Formula, Symmetry, Functional, Remark, Formation energy referenced to the Cm phases of TaMo2Se6 and TaMo2S6 [meV/atom]
TaMo2Se4S2, No. 8, vdW-DF2, doubtful: it includes the strain energy of another functional's geometry, -4.643